First-principles data

compound; space group; case; functional; remark; result
Ir4ZnSn7; Amm2, no. 38; pair arrangement: intermediate; r2SCAN+SOC; -; near-Fermi-level density of states (DOS, window half-width ≈ 0.4 eV) 0.484 states/eV per atom
SnSbTe3; P2_1/m, no. 11; Si-for-Sb substitution (Si_{Sb}), site fraction 1/8; r2SCAN+rVV10; -; near-Fermi-level density of states (DOS, window half-width ≈ 0.4 eV) 0.397 states/eV per atom
MnPt2Al(110) surface; P4/mmm, no. 123; slab thickness = 8.0 Å; DFT-PBEsol; not the ground state; magnetic moment per atom 1.02 μB/atom
BeHg3S4; I-42m; Cd substituting for Hg (site 1 of 2), 1 in 24; DFT-HSE06; doubtful: it includes the strain energy of another functional's geometry; substitutional energy -1.04 eV
Ag3BiSe4; I-42m, no. 121; Na-for-Ag substitution (Na_{Ag}) (site 1 of 2), site fraction 1/12; DFT-r2SCAN; -; "a-axis lattice constant 6.192 Å; length of lattice vector c 11.97 Å; average bond length at the dopant site (4 nearest neighbors) 2.827 Å; volumetric strain based on volume per atom 1.247 %"
LaAl2C2; P-3m1, no. 164; -; MACE-MPA-0 (machine-learned potential); -; "arithmetic mean of the Voigt and Reuss shear moduli 84.57 GPa; VRH Young's modulus 210.4 GPa; C11 246.8 GPa; C12 64.47 GPa; C13 93.54 GPa; C33 236.7 GPa"
Y5Ru4Ni; P4/mmm, no. 123; -; MACE-MPA-0 (machine-learned potential); -; wavenumber of the lowest-lying optical phonon at the Brillouin zone centre (negative if imaginary) 41.69 1/cm
Fe5As4; Imm2, no. 44; -; PET-OMat-S (machine-learned potential); -; compression modulus 129 GPa